In2MoO6 (001) (P42/mnm, #136) (19.3 Å slab) was studied in r2SCAN meta-GGA, where its calculated band gap Eg equals 1.53 eV.
A freestanding sheet of MoSeTe (Pm, #6) (2-layer) was studied in PBE+D3(BJ) (remark: doubtful), where its VBM depth below vacuum equals 4.89 eV.